Simulation summary

We ran hybrid DFT (HSE06) on Bi$_{3}$SbSe$_{6}$ (space group P2$_{1}$/m, monoclinic) and found that its theoretical least direct gap is 1.23 eV and its theoretical band gap with spin-orbit coupling is 0.88 eV.